| Crystal | Space group | Theory | Remark | ε(0) |
|---|---|---|---|---|
| orthorhombic La4Se3SF4 | Fmm2, orthorhombic | PBEsol | doubtful | 18.4 |